When the carbon-carbon pair (C_Ga–C_Ga) in wurtzite GaN (P6₃mc) is calculated with r2SCAN, the binding energy E_b for (C_Ga–C_Ga)³⁺ from C_Ga⁺ + C_Ga²⁺ (positive means attraction) is 0.94 eV and the binding energy E_b for (C_Ga–C_Ga)²⁺ from C_Ga⁺ + C_Ga⁺ (positive means attraction) is 0.93 eV.